{"compound": "chalcopyrite ZnSiP2", "space_group": "I-42d", "system": "P vacancy", "method": "r2SCAN with HSE06 band edges", "donor level (0/+) above Ev [eV]": 0.97, "donor level (0/+) below Ec [eV]": 1.02, "acceptor level (-/0) above Ev [eV]": 1.28, "acceptor level (-/0) below Ec [eV]": 0.71}
{"compound": "C11b Zr₂Cu (001)", "system": "terminated by half a plane of Cu, with Zr beneath", "method": "r2SCAN", "outward displacement of the outermost Cu atoms relative to the slab centre [Å]": -0.16}
{"compound": "Al1 Cu1 O1 Se1", "space_group": "P4/nmm", "method": "r2SCAN", "shortest Al–O distance [Å]": 1.93, "minimum Cu–Cu interatomic distance [Å]": 2.49, "shortest Cu–Se distance [Å]": 2.49}
{"compound": "polar orthorhombic ZrO₂", "system": "Ni substitutional on Zr", "method": "HSE06", "transition level (-/2+) above Ev [eV]": 1.12, "transition level (-/2+) below Ec [eV]": 4.39, "double acceptor level (2-/-) above Ev [eV]": 1.27, "double acceptor level (2-/-) below Ec [eV]": 4.24, "triple acceptor level (3-/2-) above Ev [eV]": 5.07, "triple acceptor level (3-/2-) below Ec [eV]": 0.44}
{"compound": "Al1 Ge1 P1 Sr2", "space_group": "P2₁/m", "system": "Li substitutional on Sr, 2e Wyckoff site, (x, y, z) = (0.18, 0.25, 0.4)", "method": "HSE06", "acceptor level (-/0) above Ev [eV]": 0.00, "acceptor level (-/0) below Ec [eV]": 0.68}
{"compound": "N2 O1 Zr2", "space_group": "P1", "system": "H at an interstitial site, at the allowed chemical potentials that minimize its formation energy", "method": "r2SCAN with HSE06 band edges", "ΔHf (EF = E_VBM + Eg/2) [eV]": 0.43}
{"compound": "Be1 Cu2 S4 Sn1", "space_group": "I4̄2m", "system": "N substitutional on S, at the allowed chemical potentials that minimize its formation energy", "method": "r2SCAN with HSE06 band edges", "E_f(q = 0, EF = E_VBM) [eV]": 2.06, "E_f(q = -1, EF = E_VBM) [eV]": 2.86}
{"compound": "Se1 Si1 Zr1", "space_group": "P4/nmm", "system": "dilute N substitutional on Se", "method": "r2SCAN", "remark": "with a chemical potential of -1.65 eV for the replaced atom", "solution energy E_sol (elemental solute reference) [eV]": 0.21}